Computed values

formula; theory; remark; Δ_rH(298 K) [kJ mol⁻¹]
gas-phase ligand-exchange reaction Mo(CH2CHCH2)4 + Al(CH3)3 → Mo(CH2CHCH2)3(CH3) + Al(CH2CHCH2)(CH3)2; r2SCAN-D4//ωB97X-D3(BJ); not checked against measurements; 61.6
addition reaction VOCl3 + CH3OH → V(CH3O)(OH)Cl3 in the gas phase; PBE0-D3(BJ)//ωB97X-D3(BJ); not checked against measurements; 32.1